DFT results

TASK predicts that the (11-20) surface plane of In2GaPSb2 in P3m1, trigonal (4.4 Å film) has an ionization energy of 5.2 eV.

r2SCAN+D3(BJ)-ATM+SOC gives Sr4Mg3 in I4/mmm a density of states N(E) averaged over approximately EF ± 0.2 eV of 0.868 states/eV per atom.

HSE06 hybrid DFT predicts that the V_Hf^× defect in HfTa3C4 in I4/mmm, tetragonal (32-atom cell) has a density of states N(E) averaged over approximately EF ± 0.4 eV of 0.197 states/eV per atom.

r2SCAN+D3(BJ) predicts that a 2D slab of ordered Hf0.75Ti0.25S0.75Se1.25 in Pm, monoclinic (1 layer) has an electron affinity of 5.4 eV.

HSE06 hybrid DFT predicts that CoPt4Ni4 in I4/mmm, tetragonal (remark: doubtful: it includes the strain energy of another functional's geometry) has an E_form of -0.3 eV/atom.

r2SCAN meta-GGA gives the V_Te^× defect in Pb7SSe4Te2 in C2/m, monoclinic (42-atom cell, from the pure elements) a defect formation energy of 2.2 eV.

HSE06 hybrid DFT predicts that the (100) surface plane of SrMg2AuGa in I4mm, tetragonal (4.4 Å film) has a density of states N(E) averaged over approximately EF ± 0.2 eV of 0.552 states/eV per atom.

GAM predicts that S substituting for Br (next to 2 Be) in CsBeBr3 in Cmc21 (1 in 18) (remark: doubtful: it includes the strain energy of another functional's geometry) has an energy of substitution of 1.9 eV.

HSE06 hybrid DFT gives a film with its surfaces parallel to the (100) planes of ScPd7Ge2 (about 8 Å thick (on the ordered crystal's own axes)) a workfunction of 4.6 eV.

HISS gives the (100) surface plane of ordered Mg0.4Cd0.2Zn0.4Se in Imm2, orthorhombic (6.2 Å film) a calculated VBM–CBM gap of 3.4 eV.

r2SCAN meta-GGA gives the Ca_Ba defect in trigonal BaSi2 in P-3m1, trigonal (11.1% Ca) a cell length a of 4.041 angstrom, a c-axis lattice parameter of 5.348 angstrom, an average distance from the dopant site to its 6 nearest neighbors of 3.256 angstrom and a per-atom volume change ΔV/V0 of -1.344 %.

SevenNet-0 (machine-learned potential) gives AlNbO4 in C2/c, monoclinic an E_form of -2.7 eV/atom.

r2SCAN meta-GGA gives the Tl_i^× defect in NaTlSbCl6 in P312, trigonal (27-atom cell) a density of states N(E) averaged over approximately EF ± 0.4 eV of 0.005 states/eV per atom.

PBEsol+U gives the V_Ba^× defect (site 2 of 2) in Ba3Fe2SnO9 in P4/mmm, tetragonal (30-atom cell) a density of states N(E) averaged over approximately EF ± 0.4 eV of 0.552 states/eV per atom, a spin polarization P close to the Fermi level of -12.23 %, a net magnetic moment of the simulation cell (spin only) of 19.2 Bohr magnetons and a maximum local spin moment of 3.960 Bohr magnetons.

r2SCAN+D3(BJ) predicts that a 2D slab of SnZnS2 in Cm, monoclinic (2 layers) (remark: doubtful) has an electron affinity of 4.1 eV.

PET-OMat-S (machine-learned potential) gives Ni3Cu5In4 in P-3m1, trigonal (remark: without LO-TO splitting) a highest-frequency Γ mode without LO–TO splitting of 201 cm-1.